We ran optB88-vdW on a neutral S vacancy (next to 1 Nb and 2 Sn) in a sheet of NbSn2S6 (27-atom cell) (remark: doubtful) and found that its work function is 5.90 eV.